Simulation summary

| formula | space group | method | g(EF) [per eV per atom] |
|---|---|---|---|
| Ba3MgAg | Cmcm | r²SCAN | 0.85 |
| Zr3CoP2 | P2_1/m | r²SCAN | 0.46 |
| BaYAu | P4/nmm | r²SCAN | 1.06 |
| Mn2ZnGa | Pmmn | r²SCAN | 0.50 |
| Ba8N2S | C2/m | r2SCAN+rVV10 | 0.18 |
| Sr6PdN | C2/m | r2SCAN+rVV10 | 0.57 |
| CaLa2Ru | R3m | r²SCAN | 0.58 |
| Ba4Te3 | R-3m | r2SCAN+rVV10 | 0.26 |
| Pd2VTe6 | C2/m | r2SCAN+rVV10 | 0.36 |
| Nb2Mn3Ir | C2 | r²SCAN | 0.91 |
| Sr6AgZn | I4/mmm | r²SCAN | 0.60 |
| BaCaAg | I4mm | r²SCAN | 0.71 |
| Li2NbO3 | P-1 | r²SCAN | 0.026 |
| RbCuUS3 | Cmcm | r²SCAN | 0.29 |
| Cr2AlB2 MAB phase | - | r²SCAN | 0.13 |
| Ca4C3S | R3m | r2SCAN+rVV10 | 0.054 |